Formula & Space group & Case & Functional & Result \\
\hline
ZnCrF6 & R-3 & - & DFT (PBEsol) & largest spin moment on one atom 1.880 μB \\
Mn$_{3}$P$_{2}$O$_{8}$ & No. 14 & - & r2SCAN meta-GGA & largest spin moment on one atom 4.590 μB \\
Gd$_{4}$Co$_{7}$Ge$_{6}$ & No. 229 & - & PBE+U & largest spin moment on one atom 6.900 μB \\
Na2CuF4 & P21/c & +1.5% biaxial strain in the (100) plane & DFT (PBEsol) & largest spin moment on one atom 0.694 μB; energy relative to the unstrained cell 0.959 meV/atom; mean in-plane stress, positive in tension 1.234 GPa \\